Computed values

Q: What does r2SCAN with HSE06 band edges give for Ce$_{Al}$ in ordered In$_{0.5}$Al$_{0.5}$P [P$\bar{4}$m2, tetragonal] (remark: not checked against measurements)?
A: The zero-phonon line for electron capture in charge state +1 is 1.91 eV, the reorganisation energy λ for electron capture by a centre of charge +1 is 0.24 eV, the mean phonon energy ħω for electron capture at q = +1 is 28 meV, the classical ΔE$_{b}$ for nonradiative electron capture at charge +1 is 2.94 eV and the FWHM at 300 K of the luminescence from electron capture by a centre of charge +1 is 0.27 eV.

Task: estimate the HSE06+D3(BJ) result for W_Hf near the a-HfO$_{2}$/monolayer WS$_{2}$ interface (interface 1, depth 2.3 Å into a-HfO$_{2}$, 6 oxygen neighbors) (remark: one site in one model; one charge is only metastable; this method missed its lab check; includes rebonding).
Answer: vertical 0 → +1 transition level above the valence band maximum of monolayer WS$_{2}$ 1.50 eV, relaxation energy after the vertical transition from charge 0 to +1 1.17 eV and configuration coordinate displacement ΔQ for the +1/0 transition 15.6 amu^½ Å

Task: estimate the r2SCAN result for a nearest-neighbor F$_{O}$–Ti$_{Hf}$ pair in monoclinic HfO$_{2}$ [P2$_{1}$/c, monoclinic] (3-fold Hf-coordinated O site, mean distance 2.08 Å, total magnetic moment 1 μB for q = 0 and 2 μB for q = -1) (remark: from an extrapolated curve; such barriers missed their lab check, and real ones can be far lower).
Answer: classical electron trapping barrier from configuration-coordinate potential energy curves, defect charge 0 before capture 0.02 eV and Marcus barrier for electron capture in charge state 0 0.02 eV

Task: estimate the HSE06 (partly with r2SCAN force constants) + T-matrix and Boltzmann transport result for Nb on Ga's site in β-Ga2O3 [C2/m] (octahedral Ga site, charge +1, 1 unpaired electron, no free-carrier scattering, averaged over directions) (remark: the same calculation in r2SCAN missed its lab check on dopants that give free carriers; the defect's scattering is probably a little low; leaves out scattering by the defect's spin or reorientation).
Answer: phononic thermal conductivity at 300 K with 1 × 10¹⁷ defects per cubic centimeter 16.2 W m-1 K-1, lattice thermal conductivity at 300 K for a defect concentration of 1 × 10¹⁸ cm⁻³ 16.2 W m-1 K-1, k$_{L}$ (300 K, defect conc. 1e19 cm⁻³) 16.1 W m-1 K-1, lattice thermal conductivity κ$_{L}$ (300 K, 1e20 defects/cm³) 15.1 W m-1 K-1 and lattice thermal conductivity at 300 K for a defect concentration of 1 × 10²¹ cm⁻³ 10.9 W m-1 K-1

Q: What does PW6B95-D3(BJ)//ωB97X-D3(BJ) give for the product complex of the gas-phase protolysis RuOF4 + (CH3)3CNH2 → RuO((CH3)3CNH)F3 + HF (total electron spin 0) (remark: not checked against measurements)?
A: The enthalpy at 298 K with respect to the infinitely separated reactants is -143.1 kJ/mol.

Q: What does HISS give for La on Zr's site next to a vacancy of O in HfZrO4 [Pc] (on the O site with 1 Hf + 2 Zr neighbours at a mean 2.11 Å, net spin 0 μB at charge +1 and 1 μB at charge 0) (remark: the host also self-traps holes; such values missed their lab check)?
A: The vertical emission energy for radiative hole capture at charge state 0 is 3.38 eV and the vertical photoionisation energy for hole release from charge state +1 is 5.78 eV.

Task: estimate the harmonic transition-state theory on optB88-vdW//rev-vdW-DF2 result for H loss from adsorbed Rh(CH$_{2}$CHCH$_{2}$)(CO)$_{2}$ to give Rh(CH$_{2}$CHCH)(CO)$_{2}$* and H* on the Al/Rh termination of RhAl(110) in the presence of preadsorbed Rh (15.8 atoms nm⁻²) (1.01 nm² of surface per periodic cell) (remark: the same calculation in rev-vdW-DF2 missed its lab check on clean surfaces' barriers; may be too fast, as any rise to the separated fragments isn't counted).
Answer: base-10 logarithm of the reactive sticking coefficient at 300 °C 0.0

Task: estimate the ωB97M-V//ωB97X-D3(BJ) result for the gas-phase dissociative electron attachment e⁻ + TiCl3(hfac) → TiCl3⁻ + hfac (hfac: hexafluoroacetylacetonato) (remark: not checked against measurements; far from the other functionals).
Answer: thermodynamic energy threshold E$_{thr}$ at 0 K 1.34 eV

Task: estimate the PBEsol on HSE06 geometries result for a nearest-neighbor C$_{Si}$–S$_{O}$ pair in quartz (SiO$_{2}$) [P3$_{2}$21, trigonal] (charge -1, spin 1/2, about C1 symmetry, nucleus: Si with 4 O at 1.60 to 1.62 Å, 2.92 Å from the atom with the most spin) (remark: a lower, rearranged state exists; the isotropic part lacks core polarization).
Answer: Fermi-contact hyperfine coupling a for silicon-29 -42.1 MHz and A$_{dip}$(²⁹Si) (A∥ = A$_{iso}$ + 2A_dip) -3.38 MHz

Task: estimate the r2SCAN result for an O atom (bonded to 2 In and 2 Zn; to 2 In and 1 Zn without the defect; 3.90 Å from the defect) at an O vacancy holding two H (charge 0; as two H on metals; the missing O was bonded to 2 In and 1 Zn; nearest metals Zn at 1.8 Å, In at 1.9 Å, In at 2.4 Å, In at 3.1 Å and Zn at 3.6 Å) in amorphous oxide of In and Zn in the atomic ratio 1:2 (remark: such values missed their lab check; a learned potential made the glass).
Answer: C_Q(¹⁷O) 2.86 MHz and EFG asymmetry parameter η 0.82

Q: What does harmonic transition-state theory on rev-vdW-DF2 give for the reaction Ti(N(CH3)2)3(Cp)* → Ti(cyclo[CCHCHCHCH])(N(CH3)2)3* + H* on Si-terminated C54-TiSi2(111) precovered with 4.4 I per nm² (1.82 nm² cell) (remark: this method missed its lab check on clean surfaces' barriers; the layer rearranges into a higher form than its reference, and a lower one may exist; may be too fast, as any rise to the separated fragments isn't counted)?
A: The decadic logarithm of the forward rate coefficient in s⁻¹ at 200 °C is 0.4, the decadic logarithm of the forward rate coefficient in s⁻¹ at 300 °C is 2.1, the decadic logarithm of the forward rate coefficient in s⁻¹ at 400 °C is 3.4 and the log10 γ (reaction probability per gas-phase collision with the surface, no blocking by the layer, 300 °C) is -11.4.

Q: What does HSE06 ΔSCF on r2SCAN+rVV10 geometries give for a Cl atom (bonded to Si of the surface) of reacted Si2Cl6 (split into Cl5Si2 (on Ge) and Cl (on Si)) on bare Si0.5Ge0.5(100), with buckled dimers (p(2×2)) (coverage 0.82 per nm²) (remark: its lab check passed, but had no case like this; one random arrangement of the alloy; other products may be lower)?
A: The Cl 2p3/2 core ionization energy (relative to the vacuum level of the surface with no adsorbate, calibrated using one experimental peak) is 203.85 eV.

Task: estimate the G0W0@ωB97X-D3(BJ)//ωB97X-D3(BJ) result for gaseous Mo(NtBu)2(NH2) (name: amidobis(tert-butylimido)molybdenum) (remark: not checked against measurements).
Answer: vertical ionization energy from occupied level 7 (counted from the HOMO, degenerate levels as one) 11.8 eV, vertical ionization energy from occupied level 8 (counted from the HOMO, degenerate levels as one) 12.1 eV, vertical ionization energy from occupied level 9 (counted from the HOMO, degenerate levels as one) 12.4 eV, vertical ionization energy from occupied level 10 (counted from the HOMO, degenerate levels as one) 12.7 eV, vertical ionization energy from occupied level 11 (counted from the HOMO, degenerate levels as one) 13.0 eV and vertical ionization energy from occupied level 12 (counted from the HOMO, degenerate levels as one) 13.6 eV

Task: estimate the B3LYP-D4/C-PCM result for the first intermediate in the aqueous cleavage of the Si-O bond of Si(CH3)2(OH)-OH (a cluster model of a low-k organosilicate) by water (3 further explicit waters, in pure water, associative path; at this point: adduct).
Answer: Si-O bond distance (bond to the leaving group) 1.830 Å

Q: What does LAK on r2SCAN geometries give for an O atom (bonded to 3 Zn; 3.21 Å from the defect) at an O vacancy (charge 0; the missing O was bonded to 4 Zn; nearest metals Zn at 1.6 Å, Zn at 1.7 Å, Zn at 1.8 Å, Zn at 2.0 Å and Zn at 3.4 Å) in amorphous In-Zn oxide (In:Zn = 1:5) (remark: such values missed their lab check; a learned potential made the glass)?
A: The C_Q(¹⁷O) is 4.28 MHz.

Q: What does HSE06 on r2SCAN geometries give for an O atom (bonded to 1 Ga and 2 Zn; 3.03 Å from the defect) at an O vacancy with one H 4.2 Å away (charge -1; as H on metal; the missing O was bonded to 1 Ga and 3 Zn; the metals nearest to the vacant site are Zn at 1.4 Å, Zn at 1.4 Å, Zn at 1.6 Å, Zn at 3.4 Å and Zn at 3.4 Å) in amorphous In-Ga-Zn oxide (In:Ga:Zn = 1:3:6) (remark: such values missed their lab check; a learned potential made the glass; metals trap two of the electrons, and in HSE06 such forms are almost never as stable as charge +1)?
A: The C_Q(¹⁷O) is 5.50 MHz.

Q: What does RPBE//r2SCAN+rVV10 give for the reaction Cu* + 2 Cl* + PF3(g) → Cu vacancy + CuCl2(PF3)(g) at a top Cu atom (originally bonded to 4 Cl) on CuCl$_{2}$(001) facet (simulation cell with a 1.67 nm² cross-section parallel to the surface) (remark: not checked against measurements; a lower magnetic state may exist; its electronic state is in doubt)?
A: The energy change of the overall reaction per etched atom is 0.96 eV.

Q: What does rev-vdW-DF2 give for subsurface interstitial B under the Si-terminated hexagonal MoSi2(10-11) surface (1.4 B atoms/nm², most stable site 2.15 to 4.3 Å deep) (remark: this method missed its lab check on pure metals)?
A: The E$_{abs}$ = E(host + B) − E(host) − [E(BH$_{3}$, gas) − 3/2 E(H$_{2}$, gas)] is 0.29 eV and the energy with respect to surface-adsorbed B is 1.17 eV.

Task: estimate the r2SCAN result for a free-standing (010) slab, 1.17 nm thick, of NiSi [Pnma, orthorhombic] (7 atomic planes, ordered array of 3.5 Cl adatoms per nm² on the upper surface, at 300 K, current flow in the [001] direction) (remark: not checked against measurements).
Answer: Sharvin conductance per unit width 5.98 G₀/nm, ballistic conductance per unit area 0.397 ×10¹⁵ S/m², ballistic conductance per unit area relative to bulk 0.789, σ/σ$_{bulk}$ (same constant τ) 0.467 and ballistic conductance relative to the clean film along the same crystal direction 0.889

Q: What does PBEsol give for diffusion of the Ni self-interstitial along the coincidence interface of Pnma NiSi(010) with Ta-terminated WC-type TaN(0001) (matched at 5:19 surface cells, rotated by 7.4°, TaN strained by 3.5% and -3%) (remark: the same calculation in r2SCAN missed its lab check; an idealized interface; the defect's lowest form includes an antisite, and might come apart; a path might leave an antisite behind)?
A: The activation energy for migration along [100] is 1.78 eV, the activation energy for migration along [00$\bar{1}$] is 1.78 eV, the excess migration barrier over bulk for the easiest direction is -0.24 eV and the migration barrier in the easiest direction minus the bulk's, plus the segregation energy is -1.40 eV.

Task: estimate the ωB97M-V/C-PCM//B3LYP-D4 result for the aqueous cleavage of the Al-N bond of Al(NH2)2(NH3)-NHAl(NH2)2(NH3) (a cluster model of AlN) by HF (3 further explicit waters, etchant at 1 mol/L, a path on which the metal first binds the new group) (remark: this method missed its lab check; includes the metal's uptake of water; the metal may hold too few waters; forms with a further bridge, which can be much lower, were left out).
Answer: ΔG of the reactant complex vs. separated reactants (25 °C) -239.3 kJ/mol, Gibbs free energy of the first transition state (Al-F bond formation) relative to the separated reactants at 25 °C -186.8 kJ/mol, Gibbs free energy of the intermediate (bond intact, new non-water ligand on the metal) relative to the separated reactants at 25 °C -239.9 kJ/mol, ΔG(isolated reactants → transition state 2) for cleavage of the Al–N bond at 25 °C -195.7 kJ/mol and ΔG of the product complex vs. separated reactants (25 °C) -259.3 kJ/mol

Q: What does HSE06 ΔSCF on r2SCAN geometries give for a Ga atom (with a share of the trapped electrons; neighbours O at 1.84, 1.92 and 1.99 Å; nearest metal Ga at 2.52 Å; 3.95 Å from the defect) at interstitial H (charge -1; as a hydroxyl; nearest metals Ga at 2.4 Å, Ga at 2.5 Å, Ga at 2.6 Å, Ga at 2.8 Å and Zn at 3.0 Å) in amorphous oxide of Ga and Zn in the atomic ratio 2:1 (remark: not checked against measurements; a learned potential made the glass; metals trap two of the electrons; includes a lasting rearrangement of the glass; without the cell's charged background, about 0.2 eV higher per unit of positive charge)?
A: The Ga 2p XPS binding energy shift vs. the mean over Ga atoms in the defect-free film is -0.31 eV.

Task: estimate the harmonic transition-state theory on r2SCAN+rVV10//rev-vdW-DF2 result for the reaction Si2Cl6* → 2 SiCl3* on Ni-terminated δ-Ni2Si(100) (axes b < a < c) precovered with 3.8 Cl per nm² (1.05 nm² cell) (remark: the same calculation in rev-vdW-DF2 missed its lab check on clean surfaces' barriers; the layer rearranges into a higher form than its reference, and a lower one may exist; the barrier may be too high, as the path starts above the reactants' lowest state; the surface itself rearranges; only an estimate, as no saddle converged; may be too fast, as any rise to the separated fragments isn't counted).
Answer: decadic logarithm of the forward rate coefficient in s⁻¹ at 200 °C 6.5, decadic logarithm of the forward rate coefficient in s⁻¹ at 300 °C 7.4 and decadic logarithm of the forward rate coefficient in s⁻¹ at 400 °C 8.0

Q: What does r2SCAN give for an O atom (bonded to 1 In and 2 Ga; 2.98 Å from the defect) at an O vacancy holding two H (charge 0; as two H on metals; the missing O was bonded to 1 In and 2 Ga; nearest metals Ga at 2.0 Å, In at 2.0 Å, Ga at 2.4 Å, Ga at 3.0 Å and Ga at 3.2 Å) in amorphous oxide of In and Ga in the atomic ratio 1:5 (remark: such values missed their lab check; a learned potential made the glass)?
A: The C_Q(¹⁷O) is 5.15 MHz and the EFG asymmetry parameter η is 0.48.